Calculated properties

Formula, Space group, Functional, Remark, B_0 [GPa]
SnZn3S4, P-43m, PET-OMat-S (machine-learned potential), doubtful: the cell is unstable against strain in DFT, 56
AlAg8, I4/mmm, EAM (force field), -, 100
In6Zr5Hf, Immm, DFT (PBEsol), -, 105
Au2CuPt2Ba, Cccm, r2SCAN meta-GGA, -, 116